Computed values

1. a-InGaZnO4 model prepared by cooling at 270 K/ps, O atom (bonded to 1 Ga and 2 Zn; 3.42 Å from the defect) at an O vacancy holding two H (charge +2; as one H on metal and a hydroxyl; the missing O was bonded to 2 In and 2 Ga; nearest metals Ga at 1.8 Å, In at 2.0 Å, Ga at 2.4 Å, In at 2.6 Å and In at 3.7 Å): HSE06 on r2SCAN geometries (remark: such values missed their lab check; a learned potential made the glass) quadrupole coupling C_Q of ¹⁷O 5.58 MHz